According to DFT (r2SCAN), Ba6Gd2Te3O18 in Immm, orthorhombic has a density of 6.65 g/cc, a ΔE vs. competing phases of -50 meV atom⁻¹ and an energy of cohesion of 5.31 eV atom⁻¹.
At the r2SCAN+rVV10 level, Lu3Se2S2 in Cmmm, orthorhombic shows a density of 7.68 g/cc, a ΔE vs. competing phases of 7 meV atom⁻¹, an energy of cohesion of 5.78 eV atom⁻¹ and a density of states at the Fermi level of 0.21 per eV per atom.
At the vdW-DF-cx level, PtS2 in P-3m1, trigonal shows a density of 8.17 g/cc and a ΔE vs. competing phases of -105 meV atom⁻¹. Experiment gives PtS2 (P-3m1) a density of 7.66 g/cm³ (298 K).
According to DFT (r2SCAN), Nd2BiO in P4/nmm, tetragonal has a density of 8.53 g/cc, a ΔE vs. competing phases of 17 meV atom⁻¹ and a density of states at the Fermi level of 0.41 per eV per atom.
According to r2SCAN+rVV10, Pb2Se11 in P2_1, monoclinic has a density of 5.84 g/cc, a ΔE vs. competing phases of 24 meV atom⁻¹ and an energy of cohesion of 2.95 eV atom⁻¹.
At the DFT (r2SCAN) level, Y4CON2 in R-3m, rhombohedral shows a density of 5.62 g/cc and an energy of cohesion of 6.46 eV atom⁻¹.
According to DFT (r2SCAN), chalcopyrite CuInTe2 has a density of 5.94 g/cc, a ΔE vs. competing phases of -31 meV atom⁻¹ and an energy of cohesion of 3.07 eV atom⁻¹. When it is measured, the density is 6.1 g/cm³ (chalcopyrite) and the cohesive energy is 2.78 eV per atom (mass spectrometry).
According to r2SCAN+rVV10, LiInGaAsTe2 in Imm2, orthorhombic has a density of 5.02 g/cc, a ΔE vs. competing phases of 53 meV atom⁻¹ and an energy of cohesion of 3.15 eV atom⁻¹.
At the DFT (r2SCAN) level, LiSr6Mg23 in Fm-3m, cubic shows a density of 2.15 g/cc, a ΔE vs. competing phases of 26 meV atom⁻¹, an energy of cohesion of 1.78 eV atom⁻¹ and a density of states at the Fermi level of 0.49 per eV per atom.
According to r2SCAN+rVV10, CaHf3S6 in R-3, rhombohedral has a density of 5.59 g/cc, a ΔE vs. competing phases of 24 meV atom⁻¹, an energy of cohesion of 5.99 eV atom⁻¹ and a density of states at the Fermi level of 0.34 per eV per atom.
At the DFT (r2SCAN) level, ScHS in P6_3/mmc, hexagonal shows a density of 3.43 g/cc and an energy of cohesion of 4.62 eV atom⁻¹.
According to DFT (r2SCAN), Ga3Si2As3 in R3m, rhombohedral has a density of 4.60 g/cc and a ΔE vs. competing phases of 83 meV atom⁻¹.